Calculations on CaGeIr$_2$Si (space group I4mm, no. 107) with LDA yield a formation energy of -0.85 eV/atom.

Calculations on Ga5N4As (space group I-4m2) with r2SCAN yield a formation energy of -0.40 eV/atom.